Crystal & System & Method & Remark & Result \\
\hline
otherwise chlorine-covered germanium (001)-(2×1) surface & reaction SiCl4(g) → SiCl3* + Cl* (dissociative adsorption) at the two atoms of one dimer (bare Ge and bare Ge), 2.56 nm² cell & transition-state theory on RPBE//r2SCAN+rVV10 & r2SCAN+rVV10 missed its lab check on barriers & log10 of the reaction rate per free site in s⁻¹ from the gas at 1 Torr and 300 °C -11.4; log10 of the reaction rate per free site in s⁻¹ from the gas at 1 Torr and 400 °C -9.5; log10 of the reaction rate per free site in s⁻¹ from the gas at 1 Torr and 500 °C -8.1 \\
α-quartz SiO2(10-10) with 7.6 vicinal silanols per nm² & etch step (*O)3SiF + HCl(g) → (*O)2SiClF + *OH (HCl breaking the Si-O back bond), 1.31 nm² cell & transition-state theory on HSE06-D3(BJ)//r2SCAN+rVV10 with a ωB97M-V cluster correction & r2SCAN+rVV10 missed its lab check on barriers & log10 of the reaction rate per free site in s⁻¹ from the gas phase at 1 Torr and 25 °C -27.7; log10 of the reaction rate per free site in s⁻¹ from the gas phase at 1 Torr and 250 °C -15.0; log10 of the reaction rate per free site in s⁻¹ from the gas phase at 1 Torr and 600 °C -8.2; common logarithm of the rate coefficient in s⁻¹ for crossing the barrier from the adsorbed state at 25 °C -25.5; common logarithm of the rate coefficient in s⁻¹ for crossing the barrier from the adsorbed state at 250 °C -9.5; common logarithm of the rate coefficient in s⁻¹ for crossing the barrier from the adsorbed state at 600 °C -1.0 \\